1. Ir(CO)4⁻ + H dissociation channel of electron attachment to an isolated IrH(CO)4 molecule: ωB97M-V//ωB97X-D3(BJ) (remark: not checked against measurements; far from the other functionals) thermochemical threshold energy at 0 K 0.41 eV
2. gas-phase dissociative electron attachment e⁻ + ZnMeBr → ZnBr⁻ + CH3: CCSD(T)//ωB97X-D3(BJ) (remark: not checked against measurements) thermochemical threshold energy at 0 K 1.00 eV
3. gas-phase dissociative ionization e⁻ + ZrCl3(OSiMe3) → ZrCl2(OSiMe3)⁺ (rearranged) + Cl + 2 e⁻: PBE0-D3(BJ)//ωB97X-D3(BJ) (remark: not checked against measurements) thermochemical threshold energy at 0 K 11.59 eV
4. Cl⁻ + SiCl(OH)⁺ ion-pair channel of gas-phase SiCl2(OH) under electron impact: ωB97M-V//ωB97X-D3(BJ) (remark: not checked against measurements) thermochemical threshold energy at 0 K 8.42 eV